Computed values

At the HSE06 level, a (111) film of YbPb3 (about 8 Å thick, with Pd for the outermost Pb) shows a work function of 3.43 eV.
According to PET-OMat-S (machine-learned potential), BaNiPtP<sub>3</sub> (space group P2<sub>1</sub>/c, #14) has a transverse speed of sound in a polycrystal of 2.373 km/s and an elastic Debye temperature of 282.9 K.
According to PBEsol, Co3B (space group I-42m) has a formation energy of -0.21 eV/atom.
According to r²SCAN, Ba2Sr3Pd (space group Immm) has a formation energy of -0.23 eV/atom.
At the r²SCAN level, In<sub>2</sub>B<sub>5</sub>N<sub>7</sub> (space group Cm, #8) shows a formation energy of -0.52 eV/atom.
According to optB86b-vdW, SrCa<sub>11</sub> (space group P4/mmm, #123) has a density of states within about 0.4 eV of the Fermi level of 1.209 states/eV per atom.
According to SCAN+rVV10, La3Cu2Zn7 (space group C2/m) has a density of states within about 0.4 eV of the Fermi level of 0.545 states/eV per atom.
According to PBEsol, sulfur substituting for iodine (next to 6 Ca) in SrCaNI (space group P-6m2, #187) (substituted fraction x = 1/8) has a substitution energy of 1.07 eV.
At the N12 level, a neutral Sb vacancy (site 1 of 3) in In7P4Sb3 (space group P1) (28-atom cell, from the pure elements) (remark: doubtful: it includes the strain energy of another functional's geometry) shows a formation energy of 2.09 eV.
According to PBEsol, Mg2Pd5Ag3Au2 (space group Cm) has a formation energy of -0.33 eV/atom.
At the r²SCAN level, Nb<sub>2</sub>CN (space group Imm2, #44) shows a lattice constant a of 3.003 Å, a lattice constant b of 5.721 Å, a lattice constant c of 5.203 Å, a density of 7.868 g/cm³, a mean distance to the nearest neighbour of 2.228 Å and a shortest distance between two atoms of 2.225 Å.
At the r²SCAN level, neutral hydrogen in an interstitial position in Ba<sub>2</sub>Sr<sub>2</sub>Pd (space group P4/mmm, #123) (calculated in a cell of 30 atoms) shows a density of states within about 0.4 eV of the Fermi level of 0.751 states/eV per atom.
At the r²SCAN level, nitrogen substituting for oxygen (next to 3 Sn) in Mn<sub>2</sub>Sn<sub>3</sub>O<sub>8</sub> (space group C2/m, #12) (substituted fraction x = 1/16) shows a lattice constant a of 10.17 Å, a lattice constant b of 6.153 Å, a lattice constant c of 5.413 Å, a mean distance from the doped site to its 3 nearest neighbours of 2.060 Å and a change in volume per atom of -1.013 %.
At the TM level, RuCo<sub>2</sub>Ni<sub>2</sub>RhAl<sub>6</sub> (space group Pmm2, #25) shows a calculated band gap of 0.00 eV.
At the r²SCAN level, the In<sub>2</sub>Ga<sub>3</sub>As<sub>3</sub>Sb<sub>2</sub>(100) surface (space group Imm2, #44) (6.3 Å slab) shows an electron affinity of 4.48 eV.
At the r²SCAN level, neutral boron in an interstitial position in HfPdZn<sub>4</sub> (space group P6/mmm, #191) (calculated in a cell of 36 atoms) shows a density of states within about 0.4 eV of the Fermi level of 0.305 states/eV per atom.
According to TASK, bismuth substituting for selenium (4-fold site) in Sr<sub>2</sub>SnSe<sub>4</sub> (space group Ama2, #40) (substituted fraction x = 1/16) has a net spin moment of the cell of 1 μB and a largest spin moment on one atom of 0.385 μB.
At the PET-OMAD-S (machine-learned potential) level, the LaYAgCu(110) surface (space group F-43m, #216) (5.1 Å slab) shows a surface energy of 0.78 J/m2.
At the AM05 level, titanium substituting for vanadium (site 2 of 3) in Ba<sub>5</sub>V<sub>5</sub>O<sub>14</sub> (space group P-3m1, #164) (substituted fraction x = 1/5) shows a density of states within about 0.4 eV of the Fermi level of 0.376 states/eV per atom, a spin polarisation near the Fermi level of 42.24 %, a net spin moment of the cell of 4.023 μB and a largest spin moment on one atom of 1.468 μB.
According to r²SCAN, arsenic substituting for tellurium in Cu<sub>2</sub>ZnSiSe<sub>2</sub>Te<sub>2</sub> (space group C2, #5) (substituted fraction x = 1/12) has a lattice constant a of 12.78 Å, a lattice constant b of 5.723 Å, a lattice constant c of 5.719 Å, a mean distance from the doped site to its 4 nearest neighbours of 2.361 Å and a change in volume per atom of -1.019 %.
According to r²SCAN, RuNi<sub>2</sub>Pt<sub>3</sub> (space group Amm2, #38) has a density of states within about 0.4 eV of the Fermi level of 1.009 states/eV per atom, a spin polarisation near the Fermi level of -22.89 % and a largest spin moment on one atom of 1.462 μB.
At the MACE-MPA-0 (machine-learned potential) level, Cu<sub>2</sub>Pd<sub>5</sub> (space group C2/m, #12) shows a volume of 14.6 Å³/atom.
At the EAM (force field) level, Fe<sub>6</sub>Co (space group I4/mmm, #139) shows a shear modulus (Hill average) of 77.22 GPa, a Young's modulus (Hill average) of 201.8 GPa, an elastic constant C11 of 226.0 GPa, an elastic constant C12 of 147.3 GPa, an elastic constant C13 of 147.2 GPa and an elastic constant C33 of 226.9 GPa.
At the r2SCAN+SOC level, the neutral titanium vacancy in Ti<sub>4</sub>NbN<sub>4</sub> (space group I4/m, #87) (36-site supercell, all Δμ = 0 relative to the elemental phases) (remark: doubtful: it includes the strain energy of another functional's geometry) shows a formation energy of 3.74 eV.
At the r²SCAN level, aluminum substituting for titanium (15-fold site) in Ti<sub>2</sub>Nb<sub>4</sub>Co<sub>7</sub> (space group R3m, #160) (substituted fraction x = 1/8) (remark: doubtful) shows a lattice constant a of 4.848 Å, a lattice constant c of 25.79 Å, a mean distance from the doped site to its 15 nearest neighbours of 2.887 Å and a change in volume per atom of -1.018 %.
According to PBEsol, a neutral cobalt-on-niobium antisite in Nb<sub>2</sub>Cr<sub>3</sub>Co (space group R-3m, #166) (24-site supercell, all Δμ = 0 relative to the elemental phases) has a formation energy of 0.87 eV.
At the N12 level, a neutral Zr vacancy in Sc2ZrCoCu2Al3 (space group Amm2) (36-atom cell, from the pure elements) (remark: doubtful: it includes the strain energy of another functional's geometry) shows a formation energy of 3.77 eV.
According to HSE06, the RaSr<sub>2</sub>F<sub>6</sub>(100) surface (space group I4/mmm, #139) (4.2 Å slab) has an ionization potential of 8.21 eV.
According to r²SCAN, a neutral platinum-on-rhodium antisite in Mo<sub>2</sub>RhPt (space group P4/mmm, #123) (calculated in a cell of 32 atoms) has a mean outward shift of the defect site's first shell of neighbours of 0.018 Å and a largest shift of a host atom of 0.024 Å.
According to HSE06, GaVO4 (space group Cmcm) has a calculated widest gap near the Fermi level of 4.771 eV and a calculated gap between filled and empty levels of 4.771 eV.
When bulk CsBr (Pm-3m) is measured, the band gap is 7.18 eV. At the HSE12 level, the CsBr(10-10) surface (space group P6<sub>3</sub>/mmc, #194) (12.9 Å slab) shows a calculated band gap of 5.11 eV.
At the r2SCAN+rVV10 level, the (100) surface of Co5NiAl6 (space group P2/m) (6.0 Å film) shows a density of states within about 0.2 eV of the Fermi level of 0.596 states/eV per atom.